LDA on r2SCAN+rVV10 geometries run on a free-standing (001) film of 6 cation layers cut from monoclinic (P21/c) Hf0.5Zr0.5O2, Hf and Zr in alternate planes, bare (remark: not checked against measurements) finished: surface energy γ (mean of both faces) = 1.91 J/m2, E − E(bulk monoclinic P21/c) = 527.7 meV per cation, E_rel of the parent crystal (reference: bulk monoclinic P21/c) = 0.3 meV per cation, abs. face-to-face vacuum-level offset = 0.08 eV
HSE06 on r2SCAN+rVV10 geometries run on vacuum-separated HfO2 (110) slab containing 8 cation layers and constructed from the monoclinic structure (space group P21/c), biaxially strained by +3%, no adsorbates (remark: not checked against measurements) finished: surface energy γ (mean of both faces, relative to the equally strained crystal) = 1.42 J/m2, energy with respect to strain-free monoclinic bulk (P21/c) = 503.9 meV per cation, bulk energy difference ΔE (equally strained parent crystal minus unstrained monoclinic P21/c) = 57.7 meV per cation, abs. face-to-face vacuum-level offset = 0.00 eV